Calculated properties

Formula & Space group & Theory & Calculated Kane energy EP of the lowest direct interband transition [eV] \\
\hline
HP-Bi2O3 & P31c & r²SCAN & 1.34 \\